Computed values

r2SCAN+rVV10 run on Nb2WSeS5 (space group Cm) finished: interband contribution to ε2 at 0.5 eV = 9.9, interband contribution to ε2 at 0.75 eV = 7.5, interband contribution to ε2 at 1 eV = 1.3, interband contribution to ε2 at 1.25 eV = 0.64, interband contribution to ε2 at 1.5 eV = 0.58, interband contribution to ε2 at 2 eV = 0.94